Calculated properties

Compound  Space group  System  Method  avg. distance from N to its 2 NNs [Å]  avg. distance from P to its 2 NNs [Å]
LuSbPNF2  Pm  2/2 SL  GGA-PBE  2.124  2.491